Simulation summary

| Formula | Space group | System | measured | Method | Remark | Result |
|---|---|---|---|---|---|---|
| NbRuCoAl | P4mm | -2.4% biaxial strain in the (001) plane | - | r2SCAN | doubtful | E(ε) − E(0) 17.83 meV atom⁻¹ |
| O₇ScSi₂Y | C2/m, monoclinic | C2-ordered, unlike-pair fraction 67% | - | MACE-MPA-0 (machine-learned potential) | - | polycrystalline transverse sound velocity 4.140 km s⁻¹; Debye temperature from elastic constants 592.8 K |
| Cr₂N₄TaTi | P2/m, monoclinic | external pressure of 2.5 GPa | - | PBEsol | - | density of states within about 0.2 eV of the Fermi energy 0.399 states/eV per atom; spin polarisation near the Fermi level -21.85 %; maximum local spin moment 2.011 μB |
| 27R-silicon carbide | - | ε_biax = -1.2% in the (0001) plane | unstrained SiC (α, P63mc): hole mass = 1 m_e (weighted average) | PBEsol | - | hole effective mass (harmonic mean over directions) 0.730 m₀; E(ε) − E(0) 5.770 meV atom⁻¹; ⟨σ_∥⟩ (tension positive) -7.531 GPa |
| Cd₄O₈SiSn | I4̄, tetragonal | -0.75% [001] uniaxial strain | - | HSE06@PBE | - | theoretical minimum direct energy gap 2.473 eV |
| MnSeO5 | C2/c | - | - | PBE+U | - | ΔE_f -1.26 eV atom⁻¹ |
| Al₂Ga₃Sb₅ | R3m, rhombohedral | -1.5% [11̄00] uniaxial strain | - | LDA | - | E(ε) − E(0) 1.730 meV atom⁻¹; applied uniaxial stress (σ > 0 for tension) -1.324 GPa |
| Si₄Ti₃W | Pmm2, orthorhombic | external pressure of 2 GPa | - | PBEsol | - | density of states within about 0.2 eV of the Fermi energy 0.485 states/eV per atom |